| formula | symmetry | theory | remark | theoretical smallest direct gap [eV] |
|---|---|---|---|---|
| yttrium iridium oxide Y3IrO6 | R-3 | HSE06 | - | 3.85 |
| terbium titanium oxide Tb2Ti2O7 | Fd-3m | HSE06 | 4f levels left out | 4.50 |